{"compound": "monoclinic PtSnZrS6", "space_group": "Cm, #8", "system": "isolated sheet, 1-layer", "method": "rVV10", "electron affinity [eV]": 5.3}
{"compound": "Cd4HgSeTe4", "space_group": "Imm2", "system": "(100) surface, 9.1 Å film", "method": "DFT-HSE06", "electron affinity [eV]": 3.8}
{"compound": "monoclinic PtLa2MgO6", "space_group": "P2_1/c, #14", "system": "(010) facet, 5.6 Å thick film", "method": "r2SCAN+D3(BJ)-ATM", "electron affinity [eV]": 4.7}
{"compound": "GaZn2AgS4", "system": "thin (100)-oriented layer, ~11 Å thick ({110} of the parent tetragonal lattice), outermost S replaced by Te", "method": "HISS+SOC", "electron affinity [eV]": 3.9}
{"compound": "monoclinic HfCu2Tl2S4", "space_group": "C2/m, #12", "system": "(010) facet, 7.4 Å thick film", "method": "DFT-r2SCAN", "electron affinity [eV]": 3.5}
{"compound": "Sc2BiSbO8", "space_group": "Cmmm", "system": "(010) surface, 10.4 Å film", "method": "HISS", "electron affinity [eV]": 6.1}
{"compound": "AlSb", "space_group": "P42/mnm", "system": "(001) surface, 10.9 Å film", "lab value": "AlSb (zincblende, F-43m): electron affinity = 3.6 eV (300 K)", "method": "DFT-r2SCAN", "electron affinity [eV]": 4.0}
{"compound": "monoclinic AlBa2LiS4", "space_group": "P2_1/m, #11", "system": "(100) facet, 13.7 Å thick film", "method": "optB88-vdW", "electron affinity [eV]": 3.5}
{"compound": "monoclinic BiSnCuSe3", "space_group": "P2_1/m, #11", "system": "(010) facet, 8.1 Å thick film", "method": "BEEF-vdW", "electron affinity [eV]": 4.6}
{"compound": "Ga6Te4SeS", "space_group": "Cm", "system": "sheet, 2 layers", "method": "r2SCAN+D4", "remark": "doubtful", "electron affinity [eV]": 3.8}
{"compound": "tetragonal GaCd2AgO4", "space_group": "I-42m, #121", "system": "(100) facet, 12.8 Å thick film", "method": "DFT (LDA)", "electron affinity [eV]": 6.8}
{"compound": "SnTiO3", "system": "neutral Sn-on-Ti antisite in a sheet, 30-atom cell", "method": "DFT-PBEsol", "electron affinity [eV]": 3.3}
{"compound": "Sn2MnO2Cl2", "system": "isolated sheet", "method": "AM05", "electron affinity [eV]": 3.4}
{"compound": "monoclinic AuCsSe2S", "space_group": "C2/c, #15", "system": "(001) facet, 14.1 Å thick film", "method": "DFT-r2SCAN", "electron affinity [eV]": 3.2}
{"compound": "NaSrAs", "space_group": "F-43m", "system": "(110) surface, 10.1 Å film", "method": "DFT-PBEsol", "electron affinity [eV]": 2.7}
{"compound": "orthorhombic ordered PbSe0.4Te0.6", "space_group": "Immm, #71", "system": "(100) facet, 4.4 Å thick film", "method": "WC", "remark": "doubtful: the cells may differ in a second way, such as a distortion that only some of them made, so their differences needn't come from the stated change", "electron affinity [eV]": 3.5}